Pt₂NiGe₄ [R3̄m], (112̄0)-oriented surface, 3.9 Å thick film by DFT (r2SCAN) (remark: doubtful: the cells may differ in a second way, such as a distortion that only some of them made, so their differences needn't come from the stated change) -> shortest interatomic distance 2.292 angstrom
La₂PdZn [P2₁/m] by DFT (r2SCAN) -> shortest interatomic distance 2.823 angstrom
TaNbN [P2₁/m] by DFT (r2SCAN) -> shortest interatomic distance 2.146 angstrom
CuBiO₂ [C2/m] by hybrid DFT (HSE06) -> shortest interatomic distance 1.818 angstrom
HgPb₂Br₄ [C2/m] by DFT (r2SCAN) -> shortest interatomic distance 2.942 angstrom
Pt₅Al [C2/m] by DFT (r2SCAN) -> shortest interatomic distance 2.625 angstrom
In₂Ga₂AlN₅ [C2] by DFT (r2SCAN) -> shortest interatomic distance 1.885 angstrom
BaI₂O₆ [C2/c] by hybrid DFT (HSE06) -> shortest interatomic distance 1.799 angstrom
Ba₂In₂O₅ [C2/m] by hybrid DFT (HSE06) -> shortest interatomic distance 2.036 angstrom
MgLa₂Pt₂Al₃ [Cm] by DFT (r2SCAN) -> shortest interatomic distance 2.531 angstrom
Pd₃PtGe₂ [C2/c] by DFT (r2SCAN) -> shortest interatomic distance 2.399 angstrom
CuVO₃ [Cm] by DFT (PBEsol) -> shortest interatomic distance 1.644 angstrom
AgSbTe₂ [C2/m] by DFT (r2SCAN) -> shortest interatomic distance 2.994 angstrom
Ga₆PAs₅ [C2] by hybrid DFT (HSE06) -> shortest interatomic distance 2.384 angstrom
LaCu₃P₂ [C2/m] by DFT (PBEsol) -> shortest interatomic distance 2.292 angstrom
Sr3Au2In7 [C2/m] by DFT (r2SCAN) -> shortest interatomic distance 2.833 angstrom
CuGeSiP₃ [Cm] by DFT (r2SCAN) -> shortest interatomic distance 2.212 angstrom
scotlandite (PbSO₃) by DFT (r2SCAN) -> shortest interatomic distance 1.530 angstrom
MgBiS₂Br [C2/m] by hybrid DFT (HSE06) -> shortest interatomic distance 2.547 angstrom
CrRu₅ [Cm] by DFT (PBEsol) -> shortest interatomic distance 2.578 angstrom
Hf₂CoNi₆ [C2/m] by DFT (r2SCAN) -> shortest interatomic distance 2.322 angstrom
FeCo₂Se₄ [C2/m] by DFT (PBEsol) -> shortest interatomic distance 2.318 angstrom
RbSb [P2₁/c] by DFT (r2SCAN) -> shortest interatomic distance 2.861 angstrom
V₈AlGe₂ [C2/m] by DFT (PBEsol) -> shortest interatomic distance 2.447 angstrom